Simulation summary

| Crystal | Symmetry | Functional | Result |
|---|---|---|---|
| Y6Ge2SbTe3 | C2/m | r2SCAN+rVV10 | plasma frequency 2.94 eV; rms Fermi velocity 6.83 ×10⁵ m/s; resistivity times mean free path 39.5 ×10⁻¹⁶ Ω m²; lowest plasma frequency 2.66 eV; highest plasma frequency 3.16 eV; resistivity times mean free path along best axis 34.5 ×10⁻¹⁶ Ω m² |
| V-Mo-Fe compound V4MoFe | P4/mmm, No. 123 | r2SCAN meta-GGA | plasma frequency 4.53 eV; rms Fermi velocity 4.20 ×10⁵ m/s; resistivity times mean free path 10.8 ×10⁻¹⁶ Ω m²; lowest plasma frequency 2.81 eV; highest plasma frequency 5.18 eV; resistivity times mean free path along best axis 8.34 ×10⁻¹⁶ Ω m² |
| Y-Pt-In compound YPtIn2 | Cmcm, No. 63 | r2SCAN meta-GGA | plasma frequency 3.83 eV; rms Fermi velocity 5.90 ×10⁵ m/s; resistivity times mean free path 21.4 ×10⁻¹⁶ Ω m²; lowest plasma frequency 2.99 eV; highest plasma frequency 4.64 eV; resistivity times mean free path along best axis 14.8 ×10⁻¹⁶ Ω m² |
| As3C3Nb4Zr2 | C2/c, No. 15 | r2SCAN meta-GGA | plasma frequency 3.05 eV; rms Fermi velocity 4.73 ×10⁵ m/s; resistivity times mean free path 26.2 ×10⁻¹⁶ Ω m²; lowest plasma frequency 2.82 eV; highest plasma frequency 3.16 eV; resistivity times mean free path along best axis 24.2 ×10⁻¹⁶ Ω m² |
| Zr-Mo-Zn compound Zr5MoZn4 | P4/mmm, No. 123 | r2SCAN meta-GGA | plasma frequency 3.05 eV; rms Fermi velocity 3.44 ×10⁵ m/s; resistivity times mean free path 19.4 ×10⁻¹⁶ Ω m²; lowest plasma frequency 2.12 eV; highest plasma frequency 3.42 eV; resistivity times mean free path along best axis 15.6 ×10⁻¹⁶ Ω m² |
| FeB-type CuY | - | r2SCAN meta-GGA | plasma frequency 3.02 eV; rms Fermi velocity 3.44 ×10⁵ m/s; resistivity times mean free path 20.4 ×10⁻¹⁶ Ω m²; lowest plasma frequency 2.88 eV; highest plasma frequency 3.25 eV; resistivity times mean free path along best axis 17.5 ×10⁻¹⁶ Ω m² |
| TiVMnFe | F-43m | r2SCAN meta-GGA | plasma frequency 5.28 eV; rms Fermi velocity 5.04 ×10⁵ m/s; resistivity times mean free path 9.68 ×10⁻¹⁶ Ω m²; spin polarisation of current 24 % |
| Sc-Pd compound ScPd | Pnma, No. 62 | r2SCAN meta-GGA | plasma frequency 3.45 eV; rms Fermi velocity 3.84 ×10⁵ m/s; resistivity times mean free path 17.1 ×10⁻¹⁶ Ω m²; lowest plasma frequency 2.83 eV; highest plasma frequency 4.01 eV; resistivity times mean free path along best axis 12.7 ×10⁻¹⁶ Ω m² |
| Sr-Pd-Al compound SrPd9Al2 | I41/amd, No. 141 | r2SCAN meta-GGA | plasma frequency 4.03 eV; rms Fermi velocity 5.19 ×10⁵ m/s; resistivity times mean free path 16.8 ×10⁻¹⁶ Ω m²; lowest plasma frequency 3.76 eV; highest plasma frequency 4.17 eV; resistivity times mean free path along best axis 16.0 ×10⁻¹⁶ Ω m² |
| Ca-Ni-Ir compound Ca2Ni2Ir | C2/c, No. 15 | r2SCAN meta-GGA | plasma frequency 2.59 eV; rms Fermi velocity 2.83 ×10⁵ m/s; resistivity times mean free path 22.7 ×10⁻¹⁶ Ω m²; lowest plasma frequency 2.18 eV; highest plasma frequency 3.13 eV; resistivity times mean free path along best axis 16.7 ×10⁻¹⁶ Ω m² |
| hafnium metal (Hf) | P63/mmc, No. 194 | r2SCAN meta-GGA | plasma frequency 4.35 eV; rms Fermi velocity 3.96 ×10⁵ m/s; resistivity times mean free path 10.8 ×10⁻¹⁶ Ω m²; lowest plasma frequency 4.31 eV; highest plasma frequency 4.37 eV; resistivity times mean free path along best axis 10.4 ×10⁻¹⁶ Ω m² |
| Hf3AgC (hafnium silver carbide) | Cmcm, No. 63 | r2SCAN meta-GGA | plasma frequency 2.99 eV; rms Fermi velocity 3.45 ×10⁵ m/s; resistivity times mean free path 19.7 ×10⁻¹⁶ Ω m²; lowest plasma frequency 2.38 eV; highest plasma frequency 3.51 eV; resistivity times mean free path along best axis 14.9 ×10⁻¹⁶ Ω m² |
| Mn-Pd-Pt compound Mn2Pd3Pt3 | Pmmm, No. 47 | r2SCAN meta-GGA | plasma frequency 4.05 eV; rms Fermi velocity 3.23 ×10⁵ m/s; resistivity times mean free path 11.7 ×10⁻¹⁶ Ω m²; lowest plasma frequency 2.81 eV; highest plasma frequency 4.56 eV; resistivity times mean free path along best axis 9.47 ×10⁻¹⁶ Ω m² |
| Ba2In3Ga5 | P-4m2 | r2SCAN meta-GGA | plasma frequency 4.13 eV; rms Fermi velocity 7.37 ×10⁵ m/s; resistivity times mean free path 23.3 ×10⁻¹⁶ Ω m²; lowest plasma frequency 2.60 eV; highest plasma frequency 4.72 eV; resistivity times mean free path along best axis 18.4 ×10⁻¹⁶ Ω m² |
| Er-Rh-In compound ErRhIn | P-62m, No. 189 | r2SCAN meta-GGA | plasma frequency 3.38 eV; rms Fermi velocity 4.01 ×10⁵ m/s; resistivity times mean free path 18.7 ×10⁻¹⁶ Ω m²; lowest plasma frequency 2.89 eV; highest plasma frequency 4.19 eV; resistivity times mean free path along best axis 12.3 ×10⁻¹⁶ Ω m² |
| La-Rh-Cu-Zn compound LaRhCuZn | R3m, No. 160 | r2SCAN meta-GGA | plasma frequency 3.96 eV; rms Fermi velocity 5.02 ×10⁵ m/s; resistivity times mean free path 16.9 ×10⁻¹⁶ Ω m²; lowest plasma frequency 2.97 eV; highest plasma frequency 4.37 eV; resistivity times mean free path along best axis 14.4 ×10⁻¹⁶ Ω m² |
| Ca-Pd-Ga compound CaPdGa | Pbcm, No. 57 | r2SCAN meta-GGA | plasma frequency 3.72 eV; rms Fermi velocity 5.65 ×10⁵ m/s; resistivity times mean free path 22.5 ×10⁻¹⁶ Ω m²; lowest plasma frequency 2.24 eV; highest plasma frequency 4.70 eV; resistivity times mean free path along best axis 16.1 ×10⁻¹⁶ Ω m² |
| Sc-Pd-Ga compound ScPd4Ga3 | R-3m, No. 166 | r2SCAN meta-GGA | plasma frequency 5.53 eV; rms Fermi velocity 6.89 ×10⁵ m/s; resistivity times mean free path 11.4 ×10⁻¹⁶ Ω m²; lowest plasma frequency 4.67 eV; highest plasma frequency 5.91 eV; resistivity times mean free path along best axis 10.0 ×10⁻¹⁶ Ω m² |
| Ca-Rh-Au compound Ca4RhAu | C2/c, No. 15 | r2SCAN meta-GGA | plasma frequency 2.69 eV; rms Fermi velocity 3.82 ×10⁵ m/s; resistivity times mean free path 27.6 ×10⁻¹⁶ Ω m²; lowest plasma frequency 2.45 eV; highest plasma frequency 3.08 eV; resistivity times mean free path along best axis 21.5 ×10⁻¹⁶ Ω m² |
| Pd2Pt9In | P4/mmm | r2SCAN meta-GGA | plasma frequency 4.84 eV; rms Fermi velocity 3.24 ×10⁵ m/s; resistivity times mean free path 8.08 ×10⁻¹⁶ Ω m²; lowest plasma frequency 3.72 eV; highest plasma frequency 5.31 eV; resistivity times mean free path along best axis 6.99 ×10⁻¹⁶ Ω m² |
| NdPt3B | P4mm | r2SCAN meta-GGA | plasma frequency 3.78 eV; rms Fermi velocity 8.66 ×10⁵ m/s; resistivity times mean free path 30.1 ×10⁻¹⁶ Ω m²; lowest plasma frequency 3.73 eV; highest plasma frequency 3.88 eV; resistivity times mean free path along best axis 28.0 ×10⁻¹⁶ Ω m² |
| LaCo2Ga | Pmma | r2SCAN meta-GGA | plasma frequency 2.76 eV; rms Fermi velocity 2.51 ×10⁵ m/s; resistivity times mean free path 17.8 ×10⁻¹⁶ Ω m²; lowest plasma frequency 1.77 eV; highest plasma frequency 3.17 eV; resistivity times mean free path along best axis 13.3 ×10⁻¹⁶ Ω m² |
| Ba-Au-Al compound Ba2Au3Al5 | Ibam, No. 72 | r2SCAN meta-GGA | plasma frequency 3.66 eV; rms Fermi velocity 4.86 ×10⁵ m/s; resistivity times mean free path 19.4 ×10⁻¹⁶ Ω m²; lowest plasma frequency 3.21 eV; highest plasma frequency 3.95 eV; resistivity times mean free path along best axis 16.8 ×10⁻¹⁶ Ω m² |
| Sr-Mg-Au-In compound SrMgAu2In | I-4m2, No. 119 | r2SCAN meta-GGA | plasma frequency 5.52 eV; rms Fermi velocity 7.35 ×10⁵ m/s; resistivity times mean free path 12.9 ×10⁻¹⁶ Ω m²; lowest plasma frequency 5.08 eV; highest plasma frequency 5.73 eV; resistivity times mean free path along best axis 11.4 ×10⁻¹⁶ Ω m² |
| Ba-Sr compound Ba3Sr2 | R-3m, No. 166 | r2SCAN meta-GGA | plasma frequency 1.28 eV; rms Fermi velocity 1.94 ×10⁵ m/s; resistivity times mean free path 66.7 ×10⁻¹⁶ Ω m²; lowest plasma frequency 0.39 eV; highest plasma frequency 1.54 eV; resistivity times mean free path along best axis 46.6 ×10⁻¹⁶ Ω m² |
| YScAs (yttrium scandium arsenide) | I4/mmm, No. 139 | r2SCAN meta-GGA | plasma frequency 2.88 eV; rms Fermi velocity 2.87 ×10⁵ m/s; resistivity times mean free path 18.8 ×10⁻¹⁶ Ω m²; lowest plasma frequency 2.15 eV; highest plasma frequency 3.18 eV; resistivity times mean free path along best axis 15.6 ×10⁻¹⁶ Ω m² |
| Ir-Cu-Ga compound Ir5CuGa4 | P4/mmm, No. 123 | r2SCAN meta-GGA | plasma frequency 4.94 eV; rms Fermi velocity 7.09 ×10⁵ m/s; resistivity times mean free path 14.9 ×10⁻¹⁶ Ω m²; lowest plasma frequency 3.76 eV; highest plasma frequency 5.44 eV; resistivity times mean free path along best axis 12.4 ×10⁻¹⁶ Ω m² |
| Fe-Co compound FeCo | Imma, No. 74 | r2SCAN meta-GGA | plasma frequency 7.10 eV; rms Fermi velocity 6.96 ×10⁵ m/s; resistivity times mean free path 8.37 ×10⁻¹⁶ Ω m²; lowest plasma frequency 6.96 eV; highest plasma frequency 7.32 eV; resistivity times mean free path along best axis 7.97 ×10⁻¹⁶ Ω m² |
| Sc2Fe2Ga2C (scandium iron gallium carbide) | C2/m, No. 12 | r2SCAN meta-GGA | plasma frequency 2.47 eV; rms Fermi velocity 2.95 ×10⁵ m/s; resistivity times mean free path 25.5 ×10⁻¹⁶ Ω m²; lowest plasma frequency 1.48 eV; highest plasma frequency 3.55 eV; resistivity times mean free path along best axis 13.8 ×10⁻¹⁶ Ω m² |
| Ta3NbAu | P-1 | r2SCAN meta-GGA | plasma frequency 3.02 eV; rms Fermi velocity 2.61 ×10⁵ m/s; resistivity times mean free path 15.3 ×10⁻¹⁶ Ω m²; lowest plasma frequency 2.84 eV; highest plasma frequency 3.12 eV; resistivity times mean free path along best axis 14.2 ×10⁻¹⁶ Ω m² |
| TaRuRhGa | I-4m2 | r2SCAN meta-GGA | plasma frequency 4.61 eV; rms Fermi velocity 6.78 ×10⁵ m/s; resistivity times mean free path 15.8 ×10⁻¹⁶ Ω m²; lowest plasma frequency 1.59 eV; highest plasma frequency 7.66 eV; resistivity times mean free path along best axis 5.74 ×10⁻¹⁶ Ω m² |
| Mn3Ni12Ge (manganese nickel germanide) | P4/mmm, No. 123 | r2SCAN meta-GGA | plasma frequency 4.32 eV; rms Fermi velocity 3.87 ×10⁵ m/s; resistivity times mean free path 12.2 ×10⁻¹⁶ Ω m²; lowest plasma frequency 4.02 eV; highest plasma frequency 4.46 eV; resistivity times mean free path along best axis 10.9 ×10⁻¹⁶ Ω m² |